{"formula": "C1 Ge1 Si10", "sg": "P3m1", "xc": "GGA-PBEsol", "remark": "without LO-TO splitting", "highest zone-center phonon [cm-1]": 718}
{"formula": "Be4 Pb1 S1 Se4", "sg": "I-4m2", "xc": "PET-MAD-S 1.6 (machine-learned potential)", "volume [Å³/atom]": 19.8}
{"formula": "Co1 P2 Rh1 Y1", "sg": "I-4m2", "xc": "GGA-PBEsol", "remark": "not the ground state", "elastic constant C13 [GPa]": 132.1, "elastic constant C33 [GPa]": 301.6, "elastic constant C44 [GPa]": 99.27, "largest spin moment on one atom [μB]": 0.482, "Poisson's ratio (Hill average)": 0.281, "longitudinal speed of sound in a polycrystal [km/s]": 6.164}
{"formula": "yttrium selenide fluoride (YSeF)", "sg": "P-6m2", "xc": "PET-MAD-S 1.6 (machine-learned potential)", "remark": "without LO-TO splitting", "highest zone-center phonon [cm-1]": 335}
{"formula": "Ge2 Hf1 Ni2 Pd1", "sg": "P4mm", "xc": "HISS+SOC", "computed band gap [eV]": 0.00}
{"formula": "B2 Ba2 Ca1 O6", "sg": "R-3m", "xc": "GGA-PBEsol", "electron effective mass [m_e]": 0.50}
{"formula": "KGaS2", "sg": "I4/mcm", "xc": "DD-PBE0+SOC", "computed band gap [eV]": 4.58}
{"formula": "Heusler GdPd2In", "case": "+1% biaxial strain in the (001) plane", "xc": "GGA-PBEsol", "lowest optical phonon at the zone centre (negative if imaginary) [cm⁻¹]": 70.51}